{"formula": "Br-Si(100) surface (2×1, 1 Br on each dimer atom)", "case": "etch step F2(g) → F (on a further Br) + F (on the site's neighbour Br), with the surface's Si-Br parted (the first reaction of F2 near the Si-Si back bond of (*Si)2SiBr2; once the site has reacted with 1 Br2), lateral cell size: 1.18 nm²", "xc": "HSE06-D3(BJ)//r2SCAN+rVV10 with a ωB97M-V cluster correction", "remark": "not checked against measurements; includes the strain of a crowded layer; one ligand starts as a bridge to another atom", "initial-state adsorption energy Ead (negative for binding) [eV]": 0.33, "reaction energy ΔEr (product relative to isolated reactants) [eV]": -1.50}
{"formula": "fluorinated anatase TiO2(001), with 4.7 terminal F per nm²", "case": "etch step HCl(g) → Cl (on 1 Ti) + H (on 1 O), with the surface's Ti-F formed (HCl splitting its H-Cl bond, starting over Ti and O), 1.28 nm² cell", "xc": "HSE06-D3(BJ)//r2SCAN+rVV10", "remark": "not checked against measurements", "binding energy of the reactant on the surface before reaction (negative if bound) [eV]": -0.18, "ΔE from the separated reactants to the product [eV]": -0.60}
{"formula": "hydrogen-terminated germanium (110) with one Ge-H bond per top-layer atom", "case": "etch step (*Ge)(*GeH)2GeH + CF2(g) → (*Ge)(*GeH)GeH-CF2-*GeH (CF2 inserting into the Ge-Ge chain bond), lateral cell size: 1.36 nm²", "xc": "rev-vdW-DF2//r2SCAN+rVV10", "remark": "not checked against measurements", "initial-state adsorption energy Ead (negative for binding) [eV]": -0.15, "reaction energy ΔEr (product relative to isolated reactants) [eV]": -1.15}
{"formula": "α-cristobalite SiO2(101) with 4.9 single silanols per nm²", "case": "reaction O-Co(C5H5)* + H2S → O-Co(SH)* + CpH (co-reactant's ligand exchange; following O-H* + CoCp2 → O-Co(C5H5)* + CpH; the grafted Co is bonded to one O and one OH of the surface), 1.63 nm² cell", "xc": "ωB97M-V//r2SCAN+rVV10", "remark": "not checked against measurements; its electronic state is in doubt; the reference surface isn't in its lowest form", "pre-reaction adsorption energy, negative when bound [eV]": -0.77, "reaction energy with both reactants and products at infinite separation [eV]": -0.01, "overall reaction energy at the best site found, separated reactants to separated products [eV]": -0.13, "ΔE_rxn from the separated reactants to the adsorbed products, prior to desorption [eV]": -0.31}
{"formula": "H/Si₀.₅Ge₀.₅(100)-(2×1) at a coverage of one H on each dimer atom", "case": "etch step (*Ge)2(*SiH)Ge• + SF6(g) → (*Ge)2(*SiH)GeF + SF5(g) (the dangling bond taking F from SF6), lateral cell size: 1.22 nm²", "xc": "RPBE//r2SCAN+rVV10", "remark": "not checked against measurements; one random arrangement of the alloy", "initial-state adsorption energy Ead (negative for binding) [eV]": 0.16, "E_rxn (non-interacting products minus non-interacting reactants) [eV]": -0.86, "ΔE (separated reactants → adsorbed products) [eV]": -0.72, "E_des of the gaseous product [eV]": -0.14}
{"formula": "otherwise H-covered Ge(001)-2×1", "case": "reaction SiHCl3(g) → SiHCl2* + Cl* (dissociative adsorption; SiHCl2 goes to the Ge atom and Cl to the Sn atom) at neighbouring atoms of two dimers in one row (bare Ge and bare Sn), 2.56 nm² cell", "xc": "rev-vdW-DF2//r2SCAN+rVV10", "remark": "not checked against measurements", "pre-reaction adsorption energy, negative when bound [eV]": -0.44, "ΔE_rxn from the separated reactants to the product [eV]": -1.27}
{"formula": "clean (112̄0) surface of AlN", "case": "reaction Si2H6(g) → SiH3* + SiH3* (dissociative adsorption; SiH3 goes to the N atom and SiH3 to the Al atom) at two bonded surface atoms (bare Al and bare N), computational cell spanning 1.07 nm^2", "xc": "rev-vdW-DF2//r2SCAN+rVV10", "remark": "not checked against measurements", "reactant Ead (negative for exothermic adsorption) [eV]": -1.63, "ΔE_rxn (separated reactants → product) [eV]": -2.15}
{"formula": "GaF₃(011̄2), fivefold site", "case": "ligand transfer F* + B(CH3)3 → CH3* + BF(CH3)2, which hands CH3 to a top Ga atom (originally bonded to 5 F), in-plane supercell area: 2.01 nm2", "xc": "rev-vdW-DF2//r2SCAN+rVV10", "remark": "not checked against measurements", "binding energy of the reactant on the surface before reaction (negative if bound) [eV]": -0.59, "energy of the separated products relative to the separated reactants [eV]": -0.17, "ΔE_rxn (separated reactants → adsorbed products, before desorption) [eV]": -1.07, "energy change on desorption of the gaseous product [eV]": 0.90}
{"formula": "Si₂N₂O (amorphous, surface groups per nm²: 1.7 NH₂, 3.4 OH, 3.4 NH)", "case": "etch step (*N)(*O)2SiF + HCl(g) → (*N)(*O)SiClF + *OH (HCl breaking the Si-O back bond), Si site, starting neighbours F 1.59 Å, O 1.62 Å, O 1.62 Å, N 1.70 Å, the 1.62 Å bond breaks, 1.18 nm² surface cell", "xc": "rev-vdW-DF2//r2SCAN+rVV10", "remark": "not checked against measurements; a proton is already shared or passed in the adsorbed state; one patch of a glass that a learned potential made; one site of one small amorphous model; the surface is metastable, as it has a lower form", "initial-state adsorption energy Ead (negative for binding) [eV]": -0.70}
{"formula": "β2(2×4) InAs (001) slab with an otherwise bare surface", "case": "reaction AsH3(g) + Cl* → AsH2* + HCl(g) (exchange with a surface group; the molecule's H atom bonds to the surface group's Cl atom, and the rest of the molecule stays on the surface) at a surface In atom at the trench's edge, H adsorbed on a neighbouring As atom, 2.96 nm² slab cell", "xc": "HSE06-D3(BJ)//r2SCAN+rVV10", "remark": "not checked against measurements", "pre-reaction adsorption energy, negative when bound [eV]": -0.82, "reaction energy with both reactants and products at infinite separation [eV]": 0.29, "ΔE_rxn from the separated reactants to the adsorbed products, prior to desorption [eV]": -0.23, "ΔE_des of the gaseous product [eV]": 0.52}
{"formula": "clean InN(000-1)-2×2 with In adatoms", "case": "reaction C3H8(g) → CH(CH3)2* + H* (dissociative adsorption; CH(CH3)2 goes to the In adatom and H to the N rest atom) at an adatom and the nearest rest atom (bare In and bare N), 1.30 nm² cell", "xc": "r2SCAN+rVV10", "remark": "not checked against measurements", "pre-reaction adsorption energy, negative when bound [eV]": -0.45, "ΔE_rxn from the separated reactants to the product [eV]": -2.29}
{"formula": "bare zinc-blende ZnS(110)", "case": "etch step Cl2(g) → Cl (on 1 S) + Cl (on 1 Zn) (Cl2 breaking its Cl-Cl bond), in-plane supercell area: 1.22 nm2", "xc": "r2SCAN+rVV10", "remark": "not checked against measurements", "binding energy of the reactant on the surface before reaction (negative if bound) [eV]": -0.45, "ΔE from the separated reactants to the product [eV]": -0.96}
{"formula": "wurtzite-phase ZnO(0001) ALD starting surface with 5.6 bridging hydroxyls (OH) per nm²", "case": "reaction O-Sn(OMe)3* + H2O → O-Sn(OH)(OMe)2* + MeOH (co-reactant's ligand exchange; following O-H* + Sn(OMe)4 → O-Sn(OMe)3* + MeOH; the grafted Sn is bonded to one O and one OH of the surface), 1.08 nm² simulation cell", "xc": "rev-vdW-DF2//r2SCAN+rVV10", "remark": "not checked against measurements; the polar slab has an unscreened field", "pre-reaction adsorption energy, negative when bound [eV]": -1.19, "reaction energy with both reactants and products at infinite separation [eV]": -0.02, "ΔE_rxn from the separated reactants to the adsorbed products, prior to desorption [eV]": -0.58, "ΔE_des of the gaseous product [eV]": 0.55}
{"formula": "bare GaP(110)", "case": "etch step PF3(g) → F (on 1 Ga) + PF2 (on 1 P) (PF3 breaking its P-F bond), 1.25 nm² cell", "xc": "rev-vdW-DF2//r2SCAN+rVV10", "remark": "not checked against measurements", "binding energy of the reactant on the surface before reaction (negative if bound) [eV]": -0.35, "ΔE from the separated reactants to the product [eV]": -0.29}
{"formula": "fluorinated monoclinic HfO₂(1̄11) surface at a F coverage of 18.3 nm⁻²", "case": "ligand transfer F* + HBr → Br* + HF, which hands Br to a top Hf atom (originally bonded to 5 F and 3 O), in-plane supercell area: 1.31 nm2", "xc": "rev-vdW-DF2//r2SCAN+rVV10", "remark": "not checked against measurements; the starting site has a lower form; the surface is metastable, as it has a lower form", "binding energy of the reactant on the surface before reaction (negative if bound) [eV]": -0.25, "energy change of reaction at infinite separation of reactants and products, using the lowest-energy form of the surface found [eV]": 0.47}
{"formula": "bare Co(0001) facet", "case": "reaction SiMe3(NMe2) → SiMe3* + NMe2* (dissociative adsorption), 0.84 nm² simulation cell", "xc": "rev-vdW-DF2//r2SCAN+rVV10", "remark": "not checked against measurements", "pre-reaction adsorption energy, negative when bound [eV]": -0.84, "ΔE_rxn from the separated reactants to the product [eV]": -0.95}
{"formula": "O-precovered W(110) (0.5 ML, 3-fold hollows, 2×1 overlayer)", "case": "reaction MeOH → OMe* + H* (dissociative adsorption), 1.13 nm² simulation cell", "xc": "RPBE//r2SCAN+rVV10", "remark": "not checked against measurements", "pre-reaction adsorption energy, negative when bound [eV]": -0.09, "ΔE_rxn from the separated reactants to the product [eV]": 0.04, "reaction energy relative to the separated reactants, product at the best site found [eV]": -1.01}
{"formula": "otherwise hydrogen-covered 4H-SiC(0001)", "case": "reaction H(g) + CH3* → CH2* + H2(g) (abstraction by a radical) at a surface Si atom, H adsorbed on a neighbouring Si atom, 0.98 nm² slab cell", "xc": "r2SCAN+rVV10", "remark": "not checked against measurements", "pre-reaction adsorption energy, negative when bound [eV]": -0.08, "ΔE_rxn from the separated reactants to the adsorbed products, prior to desorption [eV]": -0.25, "ΔE_des of the gaseous product [eV]": 0.03}
{"formula": "bare Ag(111)", "case": "etch step CH3F(g) → CH3 (on 2 Ag) + F (on 3 Ag) (CH3F breaking its C-F bond), 1.15 nm² cell", "xc": "RPBE//r2SCAN+rVV10", "remark": "not checked against measurements", "binding energy of the reactant on the surface before reaction (negative if bound) [eV]": 0.16, "ΔE from the separated reactants to the product [eV]": 1.00}
{"formula": "bare GaN(101̄0) surface", "case": "reaction N2H4(g) → NH2* + NH2* (dissociative adsorption; NH2 goes to the Ga atom and NH2 to the N atom) at two top atoms that face each other across a trough (bare Ga and bare N), 1.32 nm² simulation cell", "xc": "ωB97M-V//r2SCAN+rVV10", "remark": "not checked against measurements", "pre-reaction adsorption energy, negative when bound [eV]": -2.11, "ΔE_rxn from the separated reactants to the product [eV]": -1.65}
{"formula": "clean In₂O₃(111) slab with the bixbyite structure", "case": "ligand transfer O* + SOF2 → O-SOF* + F*, which hands F to a top In atom (originally bonded to 5 O), in-plane supercell area: 1.78 nm2", "xc": "ωB97M-V//r2SCAN+rVV10", "remark": "not checked against measurements; a ligand has nearly transferred in the adsorbed state", "binding energy of the reactant on the surface before reaction (negative if bound) [eV]": -1.14}
{"formula": "α-Al₂O₃(0001) bearing 15.3 bridging OH per nm² (hydroxylated)", "case": "reaction O-H* + Sn(tBu)(NMe2)3 → O-Sn(tBu)(NMe2)2* + HNMe2 (first ligand exchange), computational cell spanning 1.37 nm^2", "xc": "HSE06-D3(BJ)//r2SCAN+rVV10", "remark": "not checked against measurements", "reactant Ead (negative for exothermic adsorption) [eV]": -1.22, "reaction energy ΔE at the best site sampled, with reactants and products at infinite separation [eV]": -1.50, "energy of the adsorbed products relative to the separated reactants, prior to desorption [eV]": -0.24}
{"formula": "amorphous Si₃N₄ with F and NH surface densities of 4.3 and 4.3 nm⁻², respectively", "case": "etch step ClF3(g) → ClF2 (on a further N) + F (on the site's own Si), with none of the surface's bonds parted (the first reaction of ClF3 near the Si-N back bond of (*N)SiF3; once the site has reacted with 2 HF), Si site with starting neighbours F 1.57 Å, F 1.58 Å, F 1.58 Å, N 1.67 Å, cell area 1.16 nm²", "xc": "rev-vdW-DF2//r2SCAN+rVV10", "remark": "not checked against measurements; one patch of a glass that a learned potential made; one site of one small amorphous model; the surface is metastable, as it has a lower form", "initial-state adsorption energy Ead (negative for binding) [eV]": -1.25}
{"formula": "fluorinated bixbyite Y2O3(111), with 3.1 F per nm²", "case": "ligand transfer F* + SiHCl(CH3)2 → Cl* + SiHF(CH3)2, which hands Cl to a top Y atom (originally bonded to 3 O and 3 F), 1.94 nm² cell", "xc": "ωB97M-V//r2SCAN+rVV10", "remark": "not checked against measurements; the reagent may bind far more strongly at the surface's O", "binding energy of the reactant on the surface before reaction (negative if bound) [eV]": -0.69}